Compound; Symmetry; Case; Method; Result
monoclinic NbTaO5; C2/m; under uniaxial strain of -3.6% in the [010] direction, other dimensions fixed; SevenNet-l3i5+D3(BJ) (machine-learned potential); "elastic strain energy 29.78 meV per atom; uniaxial stress (+ tensile, − compressive) -16.34 GPa"
WS2; -; sheet, +0.5% uniaxial strain in its plane, at right angles to a shortest lattice vector; MACE-MPA-0+D3(BJ) (machine-learned potential); "elastic strain energy 0.342 meV per atom; uniaxial membrane stress (negative in compression) 0.756 N/m"